{"formula": "bare β-Si₃N₄ (0001) surface", "case": "surface Si atom (bonded to H and 3 N; 0.2 Å below the adsorbate-free surface's top heavy atom; Si-N 1.74 to 1.77 Å; one of 2 alike) beside reacted trisilylamine (split into H6NSi3 (on N and Si) and 3 × H (on Si)), adsorption density 0.67 nm⁻²", "xc": "PBEsol ΔSCF on r2SCAN+rVV10 geometries", "remark": "its lab check passed, but had no case like this; the surface is metastable, as it has a lower form; other products may be lower", "Si 2p3/2 BE (vs. E_vac of the adsorbate-free surface, one-point calibration to experiment) [eV]": 106.87, "ΔBE(Si 2p3/2) vs. the substrate peak [eV]": 0.15}